Calculated properties

Crystal, System, Theory, Remark, Result
aqueous oxidation of the Si-Si bond of SiH2(OH)-SiH2PH2 (a cluster model of phosphorus-doped silicon) by HO2⁻, "with 3 extra water molecules treated explicitly, 1 mol L⁻¹ etchant, oxidation via a multistep mechanism", LC-ωPBE-D3(BJ)/SMD//B3LYP-D4, this method missed its lab check, "reactant-complex free energy at 25 °C, referenced to the free reactants -13.3 kJ mol⁻¹; ΔG_TS1 relative to the sum of the isolated reactants (Si–O bond making, T = 25 °C) 24.5 kJ mol⁻¹; ΔG of the adduct intermediate with respect to the separate reactants at 25 °C 1.3 kJ mol⁻¹; ΔG(25 °C) for separated reactants → TS2 (Si–Si and O–O cleavage with Si–O formation and H transfer) 35.5 kJ mol⁻¹; ΔGPC relative to isolated reactants (T = 25 °C) -531.4 kJ mol⁻¹"
"rearranged form of amorphous SiO2 with OH, after replacing 4.1 OH per nm² by F", "reaction OH(surface) + 1/2 F2(g) → F(surface) + 1/2 O2(g) + 1/2 H2(g), 1.45 nm² cell", RPBE//r2SCAN+rVV10, "not checked against measurements; a rebuilt layer, which a real surface needn't reach; one patch of a glass that a learned potential made", mean ΔE_rxn from zero up to this coverage -0.68 eV
the reaction Ni(Me-amd)* → Ni* + Me-amd* on Al/Ni-terminated NiAl(110) precovered with 12.8 Al per nm², "0.94 nm² cell, Me-amd: N,N'-dimethylacetamidinate", harmonic transition-state theory on RPBE//rev-vdW-DF2, the surface itself rearranges, "log10 of the rate constant of the forward reaction in s⁻¹ at 200 °C 9.7; log10 of the rate constant of the forward reaction in s⁻¹ at 300 °C 10.1; log10 of the rate constant of the forward reaction in s⁻¹ at 400 °C 10.4; log10 of the reverse rate coefficient in s⁻¹ per surface site at 300 °C, for unit coverages of the reacting species 13.1"
InGaZnO4 in the amorphous phase, "Zn atom (bonded to 5 O; 3.44 Å from the defect) at interstitial H (charge -1; as H on metal; nearest metals Zn at 1.7 Å, Ga at 1.9 Å, In at 3.0 Å, In at 3.3 Å and Zn at 3.4 Å)", DFT-r2SCAN, such values missed their lab check; a learned potential made the glass; usually not the lowest form at this charge, C_Q (e²qQ/h) of ⁶⁷Zn 21.3 MHz; electric-field-gradient (EFG) asymmetry η 0.84
the gas-phase reaction Ru(EtCp)(dmpd) + H2O → Ru(dmpd)(OH) + EtCpH, "dmpd: 2,4-dimethylpentadienyl", ωB97M(2)//PBE0-D3(BJ), not checked against measurements; the saddle lies below the separated products; the barrier from the reactants' complex may be much higher, "ΔH^‡ at 298 K for one step, referenced to isolated reactants 184.1 kJ mol⁻¹"
gaseous LiMe⁺, "doublet, cation of: methyllithium", ωB97X-D3(BJ), -, internuclear separation R(Li–C) 2.267 angstrom
a free-standing (101) film of 6 cation layers cut from tetragonal (P42/nmc) HfO2, "indexed on a 3.6 × 3.6 × 5.2 Å cell, bare, doped with 1 Y for Hf and 1 interstitial H per 45 Å² cell, dopants in the second cation layer", r2SCAN+rVV10, not checked against measurements; the doped film is only metastable; the k-mesh can miss a band edge, "vacuum level on the side nearer the dopants minus the valence band edge energy 6.99 eV; VBM depth below the far-side vacuum level 6.46 eV; electron affinity (E_vac − EC), near-dopant face 2.91 eV; far-side electron affinity 2.38 eV; calculated energy gap (counting any surface states) 4.08 eV"
gaseous CClI2, name: chlorodiiodomethyl radical, ωB97M-V//ωB97X-D3(BJ), -, adiabatic ionization potential 7.64 eV
cubic diamond (C), "palladium on a lattice site (Pd(C)), defect charge +1, spin moment 1 μB, 1×10²⁰ defects per cm³, phonon-electron scattering not included", r2SCAN + T-matrix and Boltzmann transport, "this method missed its lab check on dopants that give free carriers; leaves out scattering by the defect's spin or reorientation; rough, as its spin state depends on the k-points", lattice contribution to the thermal conductivity at 200 K 498 W/m·K; lattice contribution to the thermal conductivity at 400 K 398 W/m·K; lattice contribution to the thermal conductivity at 600 K 374 W/m·K
P on the Al site at the coincidence interface between NiAl(110) and Ta-terminated TaN(0001) in the WC structure, "site of lowest segregation energy, one solute atom per 1.51 nm², near-coincidence match of 13:20 surface cells, in-plane rotation 16.1°, misfit accommodated by straining TaN 1.5% and -0.6%", DFT-r2SCAN, "an idealized interface, with no sites tried inside the TaN", nearest Ni neighbour distance from the P solute 2.19 angstrom; nearest Ta neighbour distance from the P solute 2.51 angstrom; nearest Al neighbour distance from the P solute 2.70 angstrom; Bader charge of the P solute -0.77 e; V_Voronoi of the P solute 10.4 Å³
gas-phase reaction Al(hfac)(CH3)2 → Al(hfac)(CH2) + CH4, hfac: hexafluoroacetylacetonate, ωB97M(2)//PBE0-D3(BJ), not checked against measurements; a ground state's spin is unsure, ΔH_298K of reaction 245.2 kJ mol⁻¹
RbTaO3 with the ilmenite structure, "R-3, stress-free", r2SCAN+rVV10, not checked against measurements; the ilmenite-type cell's phonons weren't tested, min. lattice const. 5.468 angstrom; intermediate lattice parameter 5.468 angstrom; largest lattice constant 18.629 angstrom; cell volume divided by the number of formula units 80.40 Å³; greatest distance of any atom from its ideal site 0.37 angstrom
NF3 on clean CoSi2(111) with a Si-Co-Si trilayer termination, molecularly adsorbed at 0.91 per nm², r2SCAN+rVV10, "at best metastable, as a reacted form is lower in r2SCAN+rVV10", shortest non-bonded adsorbate N to surface Si distance 3.62 angstrom; maximum change in F–N bond length upon adsorption 0.001 angstrom
an O vacancy near the interface of amorphous Al2O3 on amorphous InGa3Zn2O8, "0.4 Å into the amorphous Al2O3 from interface 2, at a site bonded to 2 Al + 1 Ga + 1 In, Fermi level at the VBM of amorphous InGa3Zn2O8, against O2 molecules", HISS, one site in one model; a nearby site is lower; a lower state of another sort isn't counted; not checked against measurements, formation energy (q = 0) 5.77 eV
an isolated pair of neutral Se and Sn atoms, "lowest electronic state found, spin-unrestricted", scalar-relativistic r2SCAN, -, number of excess majority-spin electrons at a distance of 0.3 Å 2; number of excess majority-spin electrons at a distance of 0.35 Å 0.00; number of excess majority-spin electrons at a distance of 0.4 Å 2; number of excess majority-spin electrons at a distance of 0.45 Å 4; number of excess majority-spin electrons at a distance of 0.6 Å 2; number of excess majority-spin electrons at a distance of 0.7 Å 0.00
gas-phase reaction AsEt3 + HF → AsEt2F + C2H6, -, transition-state theory on ωB97M-V//PBE0-D3(BJ), not checked against measurements; the barrier from the reactants' complex may be much higher, log10 of the reaction frequency per molecule (s⁻¹) in 100 Pa of co-reactant at 200 °C -18.7; log10 of the reaction frequency per molecule (s⁻¹) in 100 Pa of co-reactant at 300 °C -14.9; log10 of the reaction frequency per molecule (s⁻¹) in 100 Pa of co-reactant at 400 °C -12.2
a-Al2O3 with 7.2 F/nm², "aniline adsorbed, surface cell area 1.11 nm²", optB88-vdW//r2SCAN+rVV10, not checked against measurements; includes a rearrangement of the surface; one patch of a glass that a learned potential made; the slab has a lower form, "energy of molecular adsorption, with negative values meaning bound -2.09 eV"
an isolated pair of neutral B and N atoms, "lowest electronic state found, spin-unrestricted", scalar-relativistic r2SCAN, "spin-contaminated, so the true ground state's may differ", number of excess majority-spin electrons at a distance of 0.07 Å 0.00; number of excess majority-spin electrons at a distance of 0.1 Å 0.00; number of excess majority-spin electrons at a distance of 0.15 Å 0.00; number of excess majority-spin electrons at a distance of 0.9 Å 0.00; number of excess majority-spin electrons at a distance of 1 Å 0.00; number of excess majority-spin electrons at a distance of 1.1 Å 0.00
amorphous HfO2 with 6.7 OH/nm², "(cyclopentadienyl)trimethoxohafnium adsorbed, surface cell area 1.19 nm²", r2SCAN+rVV10, one patch of a glass that a learned potential made, "Δμz of the cell on adsorption, with z along the outward normal and positive meaning positive end outward 0.21 e Å; zero-point energy (ZPE) contribution to the adsorption energy 0.18 eV; entropy change upon adsorption within the harmonic approximation, T = 250 °C, p = 1 bar -324 J/(mol K)"
amorphous In-Ga-Zn oxide (In:Ga:Zn = 1:3:2), "O atom (bonded to 1 In, 1 Ga and 1 Zn; 2.50 Å from the defect) at interstitial H (charge -1; as H on metal; nearest metals In at 1.8 Å, Zn at 2.0 Å, In at 2.8 Å, Ga at 2.9 Å and Zn at 3.2 Å)", LAK on r2SCAN geometries, such values missed their lab check; a learned potential made the glass; usually not the lowest form at this charge, C_Q (e²qQ/h) of ¹⁷O 5.16 MHz
gaseous CH3CH(CH3)OH, 10 Pa in N2 diluent (100 Pa), unimolecular rate theory on CCSD(T)//PBE0-D3(BJ), the same calculation in ωB97M-V missed its lab check on main-group rates, base-10 logarithm of the total one-step unimolecular dissociation rate in s⁻¹ at 100 °C -25.1; base-10 logarithm of the total one-step unimolecular dissociation rate in s⁻¹ at 200 °C -16.9; base-10 logarithm of the total one-step unimolecular dissociation rate in s⁻¹ at 300 °C -11.6; base-10 logarithm of the total one-step unimolecular dissociation rate in s⁻¹ at 400 °C -7.8; temperature for a total one-step unimolecular decomposition rate of 0.01 s⁻¹ 615 °C
amorphous In-Ga-Zn oxide (In:Ga:Zn = 5:1:3), "O atom (bonded to 1 In and 2 Zn at 1.99 to 2.04 Å), defect-free, quenched sample 2", HSE06 on r2SCAN geometries, such values missed their lab check; a learned potential made the glass, C_Q (e²qQ/h) of ¹⁷O -5.25 MHz
gaseous IrO(acac)(CO), acac: acetylacetonate, ωB97X-D3(BJ), -, molecular dipole moment 5.20 D
antipolar orthorhombic (Pbca) Hf0.5Zr0.5O2 with C on 12.5% of the cation sites, "stress-free, one quasi-random Hf14Zr14C4O64 cell", DFT-PBEsol, not checked against measurements, smallest pseudocubic lattice constant 5.018 angstrom; intermediate axis length of the pseudocubic unit cell 5.094 angstrom; longest pseudocubic axis 5.240 angstrom
gas-phase DI channel e⁻ + AlFBr → 2e⁻ + AlBr⁺ + F, -, PBE0-D3(BJ)//ωB97X-D3(BJ), not checked against measurements, thermodynamic threshold energy at 0 K 13.56 eV
substitutional Ag on the Mo site at the (112)[1-10] symmetric tilt grain boundary of C11b MoSi2, with 1.22 solute atoms per square nanometre, PBEsol + Landauer transport, "the same calculation in r2SCAN missed its lab check on pure metals' clean boundaries; may not be converged; sensitive to the cell, as the crystal has few channels", added area-specific resistance vs. the undoped boundary -3.8 fΩ m²; resistance-area product 9.92 fΩ m²; average probability of electron reflection 58.9 %; Landauer–Büttiker conductance per unit area 0.05934 ×10¹⁵ S/m²
Si3Ge (P-4m2) with Bi on 0.694% of the Si sites (2.5×10²⁰ cm⁻³), "ordered alloy, periodic array of neutral dopants, site beside 2 Si and 2 Ge, at the undoped r2SCAN lattice, site symmetry mm2, no spin-orbit coupling", LAK on r2SCAN geometries, "not checked against measurements; another form is close in energy, and other methods may prefer it; the sampled k-points may miss some valleys", EF − EC 0.217 eV
reaction Ru(C6H6)(chd)* → Ru(C6H6)* + chd* on Ru(0001) precovered with 7.5 O per nm², "1.59 nm² cell, chd: 1,3-cyclohexadiene", harmonic transition-state theory on RPBE//rev-vdW-DF2, "may be too fast, as any rise to the separated fragments isn't counted; the reactant is unbound in this method, so this means little", log10 of the rate constant of the forward reaction in s⁻¹ at 200 °C -26.2; log10 of the rate constant of the forward reaction in s⁻¹ at 300 °C -19.4; log10 of the rate constant of the forward reaction in s⁻¹ at 400 °C -14.5
amorphous TiO2 with 4.1 OH/nm², "reaction [C5H5N]H* + HfCl4 → [C5H5N]HfCl3* + HCl at a full inhibitor layer of pyridine (bound by pyridine + H* → C5H6N*; 1.4 per nm²), less one molecule per cell,, 1.46 nm² supercell, gas pressure 10 Pa", transition-state theory on optB88-vdW//r2SCAN+rVV10, not checked against measurements; one patch of a glass that a learned potential made; with estimated vibrations, "common logarithm of the net per-site reaction rate in s⁻¹ at 150 °C, competition from other reactions ignored -19.3; common logarithm of the net per-site reaction rate in s⁻¹ at 250 °C, competition from other reactions ignored -13.1; common logarithm of the net per-site reaction rate in s⁻¹ at 350 °C, competition from other reactions ignored -8.9"
Hf-alloyed SrTiO3 perovskite with 1 Hf on the Ti sublattice per 4 formula units, "pseudomorphic (110) film on SrRuO3, P1 phase, pseudocubic frame with a ≤ b", DFT-PBEsol, not checked against measurements; for one orientation of the dopants, a 3.933 angstrom; unit-cell dimension b 3.937 angstrom; c 3.900 angstrom; cell volume divided by the number of formula units 60.39 Å³; mean angle subtended at a shared anion by adjacent octahedral cations 165.0 deg; max. cell-angle deviation from 90° 1.0 deg
gaseous TiCl3(OMe)⁻, "doublet, anion of: trichloro(methoxo)titanium", ωB97X-D3(BJ), -, zero-point energy 1.222 eV
gas-phase dissociative electron attachment e⁻ + AsH2Ph → AsHPh + H⁻, -, B2GP-PLYP-D3(BJ)//ωB97X-D3(BJ), not checked against measurements, thermodynamic threshold energy at 0 K 2.42 eV